Simulation summary

crystal; system; method; remark; result
otherwise clean Si(001)-2×1, with one C atom just under the site; reaction H* + H* → H2(g) (recombinative desorption) at the two atoms of one dimer (Si-H and Si-H), 2.36 nm² cell; HSE06-D3(BJ)//r2SCAN+rVV10; "r2SCAN+rVV10 missed its lab check on barriers; a lower path may exist"; "Ea 2.60 eV; Eb,rev referenced to the adsorbed products 0.42 eV"
AlN(0001) fully covered by NH₂ and NH₃ in a 3:1 ratio, one per top Al site; (cyclopentadienyl)trimethoxohafnium adsorbed, 1.00 nm² cell; rev-vdW-DF2//r2SCAN+rVV10; "not checked against measurements; the polar slab has an unscreened field"; E_ads of the molecule (negative = bound) -0.65 eV
H/Ge(100)-(2×1) at 1 ML coverage (one H on each dimerized Ge); "band of the C-H stretch of CH2 bonded to C and N (the higher in wavenumber of 2 such; one mode per cell) at the reacting site after the step Ge-H* + Hf(NEtMe)4 → Ge-Hf(NEtMe)3* + HNEtMe, 1.3 nm² cell"; r2SCAN+rVV10; the product may have lower forms; "harm. freq. 3036 1/cm; anharmonic frequency (Morse estimate) 2905 1/cm; ω_harm (D in place of H) 2246 1/cm"
the aqueous cleavage of the Si-Si bond of SiH(SiH3)2-SiH3 (a cluster model of silicon) by NH2O⁻; 3 further explicit waters, etchant at 1 mol/L, an alternative to the lowest path found, associative path; r2SCAN-D4/SMD//B3LYP-D4; this method missed its lab check; ΔG‡ at 25 °C (maximum rise in G from the reactants or any prior minimum) 79.8 kJ mol⁻¹